Computed values

We ran harmonic transition-state theory on rev-vdW-DF2 on the reaction Mo((CH3)3CN)2Cl* → Mo((CH3)3CN)2* + Cl* on Mo(110) (remark: this method missed its lab check on barriers; the barrier may be too low, as DFT didn't follow the whole path) and found that its log10 k_fwd (s⁻¹) at 200 °C is 10.5, its log10 k_fwd (s⁻¹) at 300 °C is 10.8 and its log10 k_fwd (s⁻¹) at 400 °C is 11.0. We ran harmonic transition-state theory on RPBE//rev-vdW-DF2 on the reaction Ru(C6H6)* + O* → Ru* + cyclo[CH(O)CHCHCHCHCH]* on Ru(0001) (remark: the saddle is only one stage's, and another may be higher; the barrier may be too low, as DFT didn't follow the whole path; DFT didn't follow the whole path) and found that its log10 of the forward rate constant in s⁻¹ at 200 °C, per site at unit coverages is -20.6, its log10 of the forward rate constant in s⁻¹ at 300 °C, per site at unit coverages is -15.1, its log10 of the forward rate constant in s⁻¹ at 400 °C, per site at unit coverages is -11.2 and its log10 of the reverse reaction rate per site in s⁻¹ at unit coverages and 300 °C is -0.1. When Al(C2H5)Cl2* dissociation into AlCl2* and C2H5* on the Al-terminated θ-CuAl2(001) surface is calculated with harmonic transition-state theory on RPBE//rev-vdW-DF2, the log10 k_fwd (s⁻¹) at 200 °C is 3.9, the log10 k_fwd (s⁻¹) at 300 °C is 5.4, the log10 k_fwd (s⁻¹) at 400 °C is 6.4, the log10 of the reverse reaction rate per site in s⁻¹ at unit coverages and 300 °C is 5.5 and the log₁₀ of the surface reaction probability per collision from the gas phase at 300 °C is -5.2. We ran harmonic transition-state theory on r²SCAN+rVV10//rev-vdW-DF2 on the reaction CH3CH2CH2C* → CH3CH2CHC* + H* on Al-terminated γ-TiAl(110) (remark: the same calculation in rev-vdW-DF2 missed its lab check on barriers; the slab's lower magnetic state isn't used) and found that its log10 k_fwd (s⁻¹) at 200 °C is 4.2, its log10 k_fwd (s⁻¹) at 300 °C is 5.7, its log10 k_fwd (s⁻¹) at 400 °C is 6.7 and its log10 of the reverse reaction rate per site in s⁻¹ at unit coverages and 300 °C is 4.6. When the reaction Ru(acac)2(CO)* → Ru(acac)2* + CO* on Al-terminated RuAl(100) (acac: acetylacetonate) is calculated with harmonic transition-state theory on optB88-vdW//rev-vdW-DF2 (remark: the same calculation in rev-vdW-DF2 missed its lab check on barriers; the saddle has no imaginary mode on a rigid slab), the log10 k_fwd (s⁻¹) at 200 °C is -3.7, the log10 k_fwd (s⁻¹) at 300 °C is -0.9, the log10 k_fwd (s⁻¹) at 400 °C is 1.1 and the log10 of the reverse reaction rate per site in s⁻¹ at unit coverages and 300 °C is 5.0. When the H-transfer step from adsorbed CH3CH(CH3)OH to the Rh(111) surface, CH3CH(CH3)OH* → CH3C(CH3)OH* + H* is calculated with harmonic transition-state theory on rev-vdW-DF2 (remark: this method missed its lab check on barriers), the log10 k_fwd (s⁻¹) at 200 °C is 5.6, the log10 k_fwd (s⁻¹) at 300 °C is 6.8, the log10 k_fwd (s⁻¹) at 400 °C is 7.7, the log10 of the reverse reaction rate per site in s⁻¹ at unit coverages and 300 °C is 5.6 and the log₁₀ of the surface reaction probability per collision from the gas phase at 300 °C is -2.9. We ran harmonic transition-state theory on rev-vdW-DF2 on the H-transfer step from adsorbed CCH2CHCCCH2CHC to the Ir(111) surface, CCH2CHCCCH2CHC* → CCHCH2CCCHCHC* + H* (remark: this method missed its lab check on barriers) and found that its log10 k_fwd (s⁻¹) at 200 °C is 4.7, its log10 k_fwd (s⁻¹) at 300 °C is 6.2, its log10 k_fwd (s⁻¹) at 400 °C is 7.3 and its log10 of the reverse reaction rate per site in s⁻¹ at unit coverages and 300 °C is 3.1. When splitting of SiH2CH2CHCH2* into CH2CHCH2* + SiH2* on the mixed cobalt/silicon-terminated CoSi(100) surface is calculated with harmonic transition-state theory on r²SCAN+rVV10//rev-vdW-DF2 (remark: the same calculation in rev-vdW-DF2 missed its lab check on barriers; the slab's lower magnetic state isn't used), the log10 k_fwd (s⁻¹) at 200 °C is 2.8, the log10 k_fwd (s⁻¹) at 300 °C is 4.5, the log10 k_fwd (s⁻¹) at 400 °C is 5.7 and the log10 of the reverse reaction rate per site in s⁻¹ at unit coverages and 300 °C is 6.5. When the reaction Ni(Me-amd)* → Ni(CH3NC(CH2)NCH3)* + H* on Si-terminated NiSi2(111) (Me-amd: N,N'-dimethylacetamidinate) is calculated with harmonic transition-state theory on RPBE//rev-vdW-DF2, the log10 k_fwd (s⁻¹) at 200 °C is -4.9, the log10 k_fwd (s⁻¹) at 300 °C is -2.0, the log10 k_fwd (s⁻¹) at 400 °C is 0.1 and the log10 of the reverse reaction rate per site in s⁻¹ at unit coverages and 300 °C is 8.7. We ran harmonic transition-state theory on rev-vdW-DF2 on dissociation of adsorbed MoOBr3 into MoBr3* and O* on Si-terminated Mo3Si(110) (remark: this method missed its lab check on barriers) and found that its log10 k_fwd (s⁻¹) at 200 °C is 4.5, its log10 k_fwd (s⁻¹) at 300 °C is 6.1, its log10 k_fwd (s⁻¹) at 400 °C is 7.2 and its log10 of the reverse reaction rate per site in s⁻¹ at unit coverages and 300 °C is 4.4. We ran harmonic transition-state theory on optB88-vdW//rev-vdW-DF2 on the reaction CH3C(CH)O* → CH3C(C)O* + H* on Si-terminated MnP-type RhSi(011) (axes b < a < c) (remark: the same calculation in rev-vdW-DF2 missed its lab check on barriers) and found that its log10 k_fwd (s⁻¹) at 200 °C is -1.0, its log10 k_fwd (s⁻¹) at 300 °C is 1.5, its log10 k_fwd (s⁻¹) at 400 °C is 3.3 and its log10 of the reverse reaction rate per site in s⁻¹ at unit coverages and 300 °C is 7.5. We ran harmonic transition-state theory on optB88-vdW//rev-vdW-DF2 on the H-transfer step from adsorbed COH to the Ni(111) surface, COH* → CO* + H* (remark: the same calculation in rev-vdW-DF2 missed its lab check on barriers) and found that its log10 k_fwd (s⁻¹) at 200 °C is 4.0, its log10 k_fwd (s⁻¹) at 300 °C is 5.5, its log10 k_fwd (s⁻¹) at 400 °C is 6.6 and its log10 of the reverse reaction rate per site in s⁻¹ at unit coverages and 300 °C is -4.1. We ran harmonic transition-state theory on r²SCAN+rVV10//rev-vdW-DF2 on the elementary step CH3CH2CH3* → CH3CH2CH2* + H* at the Al/Ir-terminated (110) surface of IrAl (remark: the same calculation in rev-vdW-DF2 missed its lab check on barriers) and found that its log10 k_fwd (s⁻¹) at 200 °C is 6.5, its log10 k_fwd (s⁻¹) at 300 °C is 7.5, its log10 k_fwd (s⁻¹) at 400 °C is 8.2, its log10 of the reverse reaction rate per site in s⁻¹ at unit coverages and 300 °C is 6.1 and its log₁₀ of the surface reaction probability per collision from the gas phase at 300 °C is -4.1. We ran harmonic transition-state theory on RPBE//rev-vdW-DF2 on the reaction Ti(CH3NCH2)* → Ti* + CH3NCH2* on Si-terminated C49-TiSi2(021) (axes a < c < b) (remark: the surface itself rearranges) and found that its log10 k_fwd (s⁻¹) at 200 °C is -4.7, its log10 k_fwd (s⁻¹) at 300 °C is -1.7, its log10 k_fwd (s⁻¹) at 400 °C is 0.3 and its log10 of the reverse reaction rate per site in s⁻¹ at unit coverages and 300 °C is 6.2. When the splitting of adsorbed cyclo[CH(SiI3)CHCHCHCH] into surface-bound cyclopentadienyl and SiI3 on the silicon-terminated (210) face of TiSi (lattice constants b < c < a) is calculated with harmonic transition-state theory on RPBE//rev-vdW-DF2 (remark: close to its periodic image, so may depend on the cell's size), the log10 k_fwd (s⁻¹) at 200 °C is 2.0, the log10 k_fwd (s⁻¹) at 300 °C is 3.7, the log10 k_fwd (s⁻¹) at 400 °C is 5.0 and the log₁₀ of the surface reaction probability per collision from the gas phase at 300 °C is -12.0. We ran harmonic transition-state theory on rev-vdW-DF2 on bond scission in Mo(NH3)(CO)2* to give Mo(NH3)(CO)* and CO* on a β-Mo2N(001) slab terminated by Mo and N atoms (remark: this method missed its lab check on barriers; the surface itself rearranges; no saddle, as the path falls straight to the products) and found that its log10 k_fwd (s⁻¹) at 200 °C is 3.0, its log10 k_fwd (s⁻¹) at 300 °C is 4.8 and its log10 k_fwd (s⁻¹) at 400 °C is 6.1. When dissociation of adsorbed CH3CHCH into CH2CHCH* and H* on Si-terminated CoSi2(111) is calculated with harmonic transition-state theory on RPBE//rev-vdW-DF2, the log10 k_fwd (s⁻¹) at 200 °C is 1.0, the log10 k_fwd (s⁻¹) at 300 °C is 3.1, the log10 k_fwd (s⁻¹) at 400 °C is 4.6 and the log10 of the reverse reaction rate per site in s⁻¹ at unit coverages and 300 °C is 5.6. We ran harmonic transition-state theory on rev-vdW-DF2 on the surface reaction SiH3OC(CH3)(CHC(CH3)(O))(ads) → SiH2OC(CH3)(CHC(CH3)(O))(ads) + H(ads) on IrSi(011) with Si termination (b < a < c setting) (remark: this method missed its lab check on barriers; a lower, chelated state may have been missed; the saddle has no imaginary mode on a rigid slab; it probably has a faster way to split; the saddle is mainly another motion than the bond's breaking) and found that its log10 k_fwd (s⁻¹) at 200 °C is 12.2, its log10 k_fwd (s⁻¹) at 300 °C is 12.2 and its log10 k_fwd (s⁻¹) at 400 °C is 12.2. We ran harmonic transition-state theory on rev-vdW-DF2 on the H-transfer step from adsorbed CH3CHCHC to the W(110) surface, CH3CHCHC* → CH2CHCHC* + H* (remark: this method missed its lab check on barriers) and found that its log10 k_fwd (s⁻¹) at 200 °C is 9.0, its log10 k_fwd (s⁻¹) at 300 °C is 9.7, its log10 k_fwd (s⁻¹) at 400 °C is 10.1 and its log10 of the reverse reaction rate per site in s⁻¹ at unit coverages and 300 °C is 3.1. When the H-transfer step from adsorbed CH3CHOH to the Co(0001) surface, CH3CHOH* → CH2CHOH* + H* is calculated with harmonic transition-state theory on rev-vdW-DF2 (remark: this method missed its lab check on barriers), the log10 k_fwd (s⁻¹) at 200 °C is 10.5, the log10 k_fwd (s⁻¹) at 300 °C is 10.9, the log10 k_fwd (s⁻¹) at 400 °C is 11.2 and the log10 of the reverse reaction rate per site in s⁻¹ at unit coverages and 300 °C is 6.8. We ran harmonic transition-state theory on r²SCAN+rVV10//rev-vdW-DF2 on CH3N(CH2)CHC(CH2)O* + O* -> CH2N(CH2)CHC(CH2)O* + OH* on Cu (111) (remark: the same calculation in rev-vdW-DF2 missed its lab check on barriers) and found that its log10 of the forward rate constant in s⁻¹ at 200 °C, per site at unit coverages is 7.6, its log10 of the forward rate constant in s⁻¹ at 300 °C, per site at unit coverages is 8.5, its log10 of the forward rate constant in s⁻¹ at 400 °C, per site at unit coverages is 9.1 and its log10 of the reverse reaction rate per site in s⁻¹ at unit coverages and 300 °C is 7.7. We ran harmonic transition-state theory on optB88-vdW//rev-vdW-DF2 on the reaction Ta(N(CH3)2)5(NH)* → Ta(N(CH3)2)5* + NH* on N-terminated ε-TaN(10-11) (remark: the same calculation in rev-vdW-DF2 missed its lab check on barriers) and found that its log10 k_fwd (s⁻¹) at 200 °C is 8.7, its log10 k_fwd (s⁻¹) at 300 °C is 9.4, its log10 k_fwd (s⁻¹) at 400 °C is 9.9 and its log10 of the reverse reaction rate per site in s⁻¹ at unit coverages and 300 °C is 2.2. We ran harmonic transition-state theory on RPBE//rev-vdW-DF2 on the reaction CpH* → (Cp)* + H* on Si-terminated NbSi2(10-12) (remark: the surface itself rearranges) and found that its log10 k_fwd (s⁻¹) at 200 °C is 5.9, its log10 k_fwd (s⁻¹) at 300 °C is 7.3, its log10 k_fwd (s⁻¹) at 400 °C is 8.3, its log10 of the reverse reaction rate per site in s⁻¹ at unit coverages and 300 °C is 5.2 and its log₁₀ of the surface reaction probability per collision from the gas phase at 300 °C is -9.4. We ran harmonic transition-state theory on RPBE//rev-vdW-DF2 on the elementary step OSiO* → SiO* + O* at the Al/Rh-terminated (110) surface of RhAl and found that its log10 k_fwd (s⁻¹) at 200 °C is -0.6, its log10 k_fwd (s⁻¹) at 300 °C is 1.7, its log10 k_fwd (s⁻¹) at 400 °C is 3.4 and its log10 of the reverse reaction rate per site in s⁻¹ at unit coverages and 300 °C is 7.3.